Simulation summary

## TaRu on SiGe(001)
r²SCAN with HSE06 band edges results
remark: this method failed its lab check
electron Schottky barrier: 0.79 eV
hole Schottky barrier: 0.25 eV

## Pt(311) contact on GaN(101̄0) with N replaced by Te at the interface, 0.67×10¹⁴ per cm²
r2SCAN results
remark: the reference site may not be converged; an idealized interface; this method failed its lab check on Si and Ge
energy of segregation to the interface from within GaN: -4.10 eV

## β-W(110) contact to cubic BeSe(110)
r²SCAN+rVV10 with HSE06 band edges results
remark: this method failed a lab check: a barrier's change between two metals on one substrate
electron Schottky barrier: 1.60 eV
hole Schottky barrier: 1.73 eV

## hexagonal Ru(101̄0) on a cubic CoAl(110) substrate
r²SCAN+rVV10 results
W_sep: 4.60 J/m2
shortest interatomic distance across the interface: 2.34 Å
work function of Ru minus that of CoAl: -0.14 eV